{"compound": "GaInF₆", "space_group": "P3̄1c", "system": "neutral F-site vacancy, 48-atom cell, from the pure elements", "method": "PBEsol", "defect formation enthalpy ΔH_f [eV]": 4.89}
{"compound": "GaIn₃Zn₄Zr₈", "space_group": "Immm", "method": "MACE-MPA-0 (machine-learned potential)", "bulk modulus B_0 [GPa]": 91}
{"compound": "Yb₉Si₁₃Ge₂", "space_group": "P1", "system": "close pair", "method": "HSEsol", "remark": "doubtful: it includes the strain energy of another functional's geometry", "pairwise interaction energy ΔE_int (positive = repulsive) [eV]": -0.310}
{"compound": "rhombohedral Al₄C₃", "space_group": "R3̄m", "system": "Sb dopant on an Al site (site 1 of 2), 1 in 28", "method": "LDA", "remark": "doubtful: it includes the strain energy of another functional's geometry", "energy of substitution [eV]": 5.19}